Computed values

amorphous SiO2 with 4.1 OH/nm², reaction OH* + benzotriazole → C6H4N3* + H2O, in-plane cell area 1.45 nm², pressure of the gas 10 Pa by transition-state theory on ωB97M-V//r2SCAN+rVV10 (remark: r2SCAN+rVV10 missed its lab check on sticking probabilities; one patch of a glass that a learned potential made; the slab has a lower form) => log10 of the net rate per site in s⁻¹, ignoring competing reactions (150 °C) -4.2, log10 of the net rate per site in s⁻¹, ignoring competing reactions (250 °C) -2.6, log10 of the net rate per site in s⁻¹, ignoring competing reactions (350 °C) -2.4, log10 of the net rate per site in s⁻¹, ignoring competing reactions (450 °C) -2.3
bare Cu(111), reaction Ru(EtCp)2 → Ru(EtCp)* + EtCp* (Ru(EtCp)2 = bis(ethylcyclopentadienyl)ruthenium) at a full inhibitor layer of trichloro(propyl)silane (bound by Si(nPr)Cl3 → SiC3H7Cl2* + Cl*; 2.0 per nm²), less one molecule per cell,, 1.48 nm² cell, gas at 10 Pa by transition-state theory on optB88-vdW//r2SCAN+rVV10 (remark: not checked against measurements; an unconfirmed saddle; the inhibitors move aside, over an unknown barrier; the product can fall back, so it assumes a further step that takes 1 s; with estimated vibrations) => log10 of the net rate per site in s⁻¹, ignoring competing reactions (150 °C) -7.8, log10 of the net rate per site in s⁻¹, ignoring competing reactions (250 °C) -7.8, log10 of the net rate per site in s⁻¹, ignoring competing reactions (350 °C) -8.6
bare W(110) surface, reaction Mo(NtBu)2(NMe2)2 → Mo(NtBu)(NMe2)2* + NtBu* (Mo(NtBu)2(NMe2)2 = bis(tert-butylimido)bis(dimethylamido)molybdenum) at a full inhibitor layer of ethanol (bound by EtOH → C2H5O* + ½ H2; 6.7 per nm²), in-plane cell area 1.48 nm², pressure of the gas 10 Pa by transition-state theory on rev-vdW-DF2//r2SCAN+rVV10 (remark: not checked against measurements; a structure isn't fully relaxed; from a constrained structure, not a true saddle; its electronic state is in doubt; the final products' energy is unknown; the inhibitors move aside, over an unknown barrier; with estimated vibrations) => log10 of the net rate per site in s⁻¹, ignoring competing reactions (150 °C) -91.6, log10 of the net rate per site in s⁻¹, ignoring competing reactions (250 °C) -75.4, log10 of the net rate per site in s⁻¹, ignoring competing reactions (350 °C) -64.3
amorphous Al2O3 with 7.2 OH/nm², reaction AlMe3 → AlMe2* + Me* (AlMe3 = trimethylaluminium) at a full inhibitor layer of (dimethylamino)trimethylsilane (bound by SiMe3(NMe2) + H* → SiC3H9* + C2H7N; 2.7 per nm²), less one molecule per cell,, in-plane cell area 1.11 nm², pressure of the gas 10 Pa by transition-state theory on ωB97M-V//r2SCAN+rVV10 (remark: not checked against measurements; from a constrained structure, not a true saddle; one patch of a glass that a learned potential made; the product can fall back, so it assumes a further step that takes 1 s; the slab has a lower form; with estimated vibrations) => log10 of the net rate per site in s⁻¹, ignoring competing reactions (150 °C) -21.9, log10 of the net rate per site in s⁻¹, ignoring competing reactions (250 °C) -17.9, log10 of the net rate per site in s⁻¹, ignoring competing reactions (350 °C) -15.5
bare Ru(0001) surface, reaction Ti(NMe2)4 → C8H23N4Ti* + H* (by C-H scission; Ti(NMe2)4 = tetrakis(dimethylamido)titanium) at a full inhibitor layer of aniline (bound by aniline → C6H6N* + ½ H2; 1.9 per nm²), in-plane cell area 1.57 nm², pressure of the gas 10 Pa by transition-state theory on optB88-vdW//r2SCAN+rVV10 (remark: not checked against measurements; assumes that the H is carried off; with estimated vibrations) => log10 of the net rate per site in s⁻¹, ignoring competing reactions (150 °C) -2.1, log10 of the net rate per site in s⁻¹, ignoring competing reactions (250 °C) -3.1, log10 of the net rate per site in s⁻¹, ignoring competing reactions (350 °C) -3.6
clean TiN(100), reaction acetone → C3H5O* + H* (by C-H scission, on the surface's metal atoms), in-plane cell area 1.16 nm², pressure of the gas 10 Pa by transition-state theory on rev-vdW-DF2//r2SCAN+rVV10 (remark: this method missed its lab check on sticking probabilities; assumes that the H is carried off) => log10 of the net rate per site in s⁻¹, ignoring competing reactions (150 °C) 0.3, log10 of the net rate per site in s⁻¹, ignoring competing reactions (250 °C) 0.1, log10 of the net rate per site in s⁻¹, ignoring competing reactions (350 °C) 0.1, log10 of the net rate per site in s⁻¹, ignoring competing reactions (450 °C) 0.0
amorphous TiO2 with 4.1 OH per nm², reaction O-H* + HfCp2Cl2 → O-Hf(C5H5)2Cl* + HCl (HfCp2Cl2 = dichlorobis(cyclopentadienyl)hafnium), 1.46 nm² cell, gas at 10 Pa by transition-state theory on ωB97M-V//r2SCAN+rVV10 (remark: r2SCAN+rVV10 missed its lab check on sticking probabilities; a lower path may exist; one patch of a glass that a learned potential made; the saddle covers only part of the step) => log10 of the net rate per site in s⁻¹, ignoring competing reactions (150 °C) 3.9, log10 of the net rate per site in s⁻¹, ignoring competing reactions (250 °C) 3.9, log10 of the net rate per site in s⁻¹, ignoring competing reactions (350 °C) 3.3, log10 of the net rate per site in s⁻¹, ignoring competing reactions (450 °C) 2.6
amorphous HfO2 with 6.7 OH/nm², reaction C4H7O2* + H* → nPrCOOH at a full inhibitor layer of butanoic acid (bound by nPrCOOH + OH* → C4H7O2* + H2O; 5.0 per nm²), supercell area of 1.19 nm² by transition-state theory on r2SCAN+rVV10 (remark: this method missed its lab check on layers' densities and losses; one patch of a glass that a learned potential made; the loss may only thin the layer) => log10 of the net rate per site in s⁻¹, ignoring competing reactions (150 °C) -11.0, log10 of the net rate per site in s⁻¹, ignoring competing reactions (250 °C) -5.2, log10 of the net rate per site in s⁻¹, ignoring competing reactions (350 °C) -1.3, log10 of the net rate per site in s⁻¹, ignoring competing reactions (450 °C) 1.5
AlN(0001) slab in which three of every four top aluminum atoms carry NH2 and the fourth carries NH3, reaction N-H* + Ru(dmpd)2 → N-Ru(dmpd)* + Hdmpd (Ru(dmpd)2 = bis(2,4-dimethylpentadienyl)ruthenium), in-plane cell area 1.00 nm², pressure of the gas 10 Pa by transition-state theory on rev-vdW-DF2//r2SCAN+rVV10 (remark: this method missed its lab check on sticking probabilities; a lower path may exist; an upper limit; the polar slab has an unscreened field) => log10 of the net rate per site in s⁻¹, ignoring competing reactions (150 °C) -25.3, log10 of the net rate per site in s⁻¹, ignoring competing reactions (250 °C) -20.7, log10 of the net rate per site in s⁻¹, ignoring competing reactions (350 °C) -17.5, log10 of the net rate per site in s⁻¹, ignoring competing reactions (450 °C) -15.1
OH-covered Cu2O(100) (5.6 bridging OH per nm²), a model for native Cu oxide, reaction Ru(tmm)(CO)3 → Ru(tmm)(CO)2* + CO (Ru(tmm)(CO)3 = tricarbonyl(trimethylenemethane)ruthenium) at a full inhibitor layer of ethanol (bound by EtOH + OH* → C2H5O* + H2O; 5.6 per nm²), less one molecule per cell,, in-plane cell area 1.43 nm², pressure of the gas 10 Pa by transition-state theory on optB88-vdW//r2SCAN+rVV10 (remark: not checked against measurements; with estimated vibrations) => log10 of the net rate per site in s⁻¹, ignoring competing reactions (150 °C) -23.4, log10 of the net rate per site in s⁻¹, ignoring competing reactions (250 °C) -19.2, log10 of the net rate per site in s⁻¹, ignoring competing reactions (350 °C) -16.3
a-Si3N4 surface bearing 4.3 NH2 groups and 4.3 NH groups per nm², reaction N-H* + SiMe(NMe2)3 → N-SiMe(NMe2)2* + HNMe2 (SiMe(NMe2)3 = tris(dimethylamino)(methyl)silane), in-plane cell area 1.16 nm², pressure of the gas 10 Pa by transition-state theory on optB88-vdW//r2SCAN+rVV10 (remark: r2SCAN+rVV10 missed its lab check on sticking probabilities; its edge-sharing tetrahedra may be unusually reactive; one patch of a glass that a learned potential made; the slab has a lower form) => log10 of the net rate per site in s⁻¹, ignoring competing reactions (150 °C) -11.4, log10 of the net rate per site in s⁻¹, ignoring competing reactions (250 °C) -10.0, log10 of the net rate per site in s⁻¹, ignoring competing reactions (350 °C) -8.9, log10 of the net rate per site in s⁻¹, ignoring competing reactions (450 °C) -8.2
bare Co(0001) surface, reaction C6H17N2Si* + H2 → SiMe2(NMe2)2 + H* at a full inhibitor layer of bis(dimethylamino)dimethylsilane (bound by SiMe2(NMe2)2 → SiC6H17N2* + ½ H2; 0.7 per nm²), in-plane cell area 1.47 nm², pressure of the gas 10 Pa by transition-state theory on rev-vdW-DF2//r2SCAN+rVV10 (remark: r2SCAN+rVV10 missed its lab check on layers' densities and losses; a higher saddle may lie on the way; includes a rearrangement of the surface) => log10 of the net rate per site in s⁻¹, ignoring competing reactions (150 °C) 2.0, log10 of the net rate per site in s⁻¹, ignoring competing reactions (250 °C) 2.6, log10 of the net rate per site in s⁻¹, ignoring competing reactions (350 °C) 3.1, log10 of the net rate per site in s⁻¹, ignoring competing reactions (450 °C) 3.4
amorphous Ta2O5 with 4.7 OH/nm², reaction O-[C5H13O2Si]* + HfCl4 → O-HfCl3* + [C5H13O2Si]Cl at a full inhibitor layer of trimethoxy(propyl)silane (bound by Si(nPr)(OMe)3 + H* → SiC5H13O2* + CH4O; 1.6 per nm²), less one molecule per cell,, in-plane cell area 1.27 nm², pressure of the gas 10 Pa by transition-state theory on r2SCAN+rVV10 (remark: not checked against measurements; one patch of a glass that a learned potential made; the slab has a lower form; with estimated vibrations) => log10 of the net rate per site in s⁻¹, ignoring competing reactions (150 °C) -16.1, log10 of the net rate per site in s⁻¹, ignoring competing reactions (250 °C) -10.5, log10 of the net rate per site in s⁻¹, ignoring competing reactions (350 °C) -6.9
amorphous InGaZnO4 with 6.9 OH per nm², reaction MoO2Cl2 → MoO2Cl* + Cl* at a full inhibitor layer of aniline (bound by aniline + OH* → C6H6N* + H2O; 4.3 per nm²), less one molecule per cell,, 1.16 nm² cell, gas at 10 Pa by transition-state theory on r2SCAN+rVV10 (remark: not checked against measurements; one patch of a glass that a learned potential made; the product can fall back, so it assumes a further step that takes 1 s; the slab has a lower form; with estimated vibrations) => log10 of the net rate per site in s⁻¹, ignoring competing reactions (250 °C) -5.9, log10 of the net rate per site in s⁻¹, ignoring competing reactions (400 °C) -7.5, log10 of the net rate per site in s⁻¹, ignoring competing reactions (550 °C) -8.5